{"formula": "orthorhombic BaSi2", "case": "Se substitutional on Si (site 3 of 3), substituted fraction x = 1/16", "xc": "GGA-PBEsol", "computed widest gap near the Fermi level [eV]": 0.276, "computed gap between filled and empty levels [eV]": 0.276, "measured": "undoped BaSi2 (Pnma): band gap = 1.3 eV"}
{"formula": "InAl2As2Sb", "sg": "I-4m2, no. 119", "xc": "HSE", "computed widest gap near the Fermi level [eV]": 1.460, "computed gap between filled and empty levels [eV]": 1.460}
{"formula": "chalcopyrite CuBSe2", "xc": "LDA", "computed widest gap near the Fermi level [eV]": 1.669, "computed gap between filled and empty levels [eV]": 1.669}
{"formula": "LaTaO4", "sg": "Cmc2_1, no. 36", "xc": "TASK", "computed widest gap near the Fermi level [eV]": 4.505, "computed gap between filled and empty levels [eV]": 4.505}
{"formula": "SrAgBiSe3", "sg": "P2_1/m, no. 11", "case": "Sn substitutional on Bi, substituted fraction x = 1/4", "xc": "HSE", "computed widest gap near the Fermi level [eV]": 0.720, "computed gap between filled and empty levels [eV]": 0.284, "net spin moment of the cell [μB]": 1, "largest spin moment on one atom [μB]": 0.201}
{"formula": "Cd3HgS3Se", "sg": "Amm2", "xc": "r²SCAN0", "computed widest gap near the Fermi level [eV]": 2.282, "computed gap between filled and empty levels [eV]": 2.282}
{"formula": "MgHgSeTe", "sg": "Pmm2, no. 25", "xc": "LDA", "computed widest gap near the Fermi level [eV]": 0.294, "computed gap between filled and empty levels [eV]": 0.294}
{"formula": "bixbyite In2O3", "xc": "r²SCAN+D3(BJ)-ATM", "computed widest gap near the Fermi level [eV]": 1.655, "computed gap between filled and empty levels [eV]": 1.655, "measured": "band gap = 2.7 eV"}
{"formula": "CsSrF3", "sg": "R-3c", "case": "K substituting for Cs, 1 in 6", "xc": "PBE0", "computed widest gap near the Fermi level [eV]": 9.085, "computed gap between filled and empty levels [eV]": 9.085}
{"formula": "ordered PtS0.75Se1.25", "case": "Bi substitutional on Pt (site 4 of 4) in a sheet, 25% Bi substitution", "xc": "HSE", "remark": "doubtful: a missing or small moment may come from starting with too little spin, or none", "computed widest gap near the Fermi level [eV]": 0.945, "computed gap between filled and empty levels [eV]": 0.000, "net spin moment of the cell [μB]": 0.000, "largest spin moment on one atom [μB]": 0.000}
{"formula": "Zn3SSe2", "sg": "I-4m2, no. 119", "xc": "r²SCAN50", "computed widest gap near the Fermi level [eV]": 5.242, "computed gap between filled and empty levels [eV]": 5.242}
{"formula": "Ag2HgSnS2Te2", "sg": "C2, no. 5", "xc": "HSE", "computed widest gap near the Fermi level [eV]": 0.602, "computed gap between filled and empty levels [eV]": 0.602}
{"formula": "Sr2ZnS3", "sg": "Pnma, no. 62", "xc": "HSE", "computed widest gap near the Fermi level [eV]": 3.383, "computed gap between filled and empty levels [eV]": 3.383}
{"formula": "CdZn3STe3", "sg": "Pm, no. 6", "case": "I substitutional on Te (site 3 of 6), substituted fraction x = 1/12", "xc": "r²SCAN", "computed widest gap near the Fermi level [eV]": 1.321, "computed gap between filled and empty levels [eV]": 0.000}
{"formula": "Pb3S2Se", "sg": "P4/mmm, no. 123", "case": "Sb substitutional on Pb (next to 5 S and 1 Se), substituted fraction x = 1/12", "xc": "HSE", "computed widest gap near the Fermi level [eV]": 0.459, "computed gap between filled and empty levels [eV]": 0.000}
{"formula": "CsZn2BO3Cl2", "sg": "R32", "case": "neutral B interstitial, 36-atom cell", "xc": "HSE", "computed widest gap near the Fermi level [eV]": 2.477, "computed gap between filled and empty levels [eV]": 2.014, "net spin moment of the cell [μB]": 1, "largest spin moment on one atom [μB]": 0.108}